Simulation summary

We ran rSCAN on a neutral Na-on-Cr antisite in NaCrO2 (sodium chromium oxide) (space group C2/m) (32-atom cell) (remark: doubtful: the moment doesn't fit the electron count, so bands are partly filled on this k-mesh) and found that its net μ_spin per cell is 2.312 μB and its maximum spin magnetic moment on a single atom is 2.785 μB.